DFT results

Task: estimate the r2SCAN+D3(BJ) result for In2Br4ICl (No. 8) (on the lattice of Sc2Br4ICl).
Answer: lowest zone-centre optic mode frequency (negative when imaginary) 52.96 cm-1

Task: estimate the MACE-MPA-0 (machine-learned potential) result for Zn4SSeTe2 (R3m).
Answer: lowest zone-centre optic mode frequency (negative when imaginary) 32.29 cm-1